When a surface N atom (bonded to 3 Si, and to Zr of the adsorbate; 0.3 Å below the adsorbate-free surface's top heavy atom) beside reacted ZrCl4 (split into Cl2Zr (on N and Si) and 2 × Cl (on Si)) on bare β-Si3N4(10-10) (coverage 0.76 per nm²) is calculated with r2SCAN+rVV10 (remark: other products may be lower), the smallest bond length d(N–Si) is 1.73 angstrom, the largest bonded N–Si distance is 1.78 angstrom and the bond length between surface N and adsorbate Zr is 2.43 angstrom.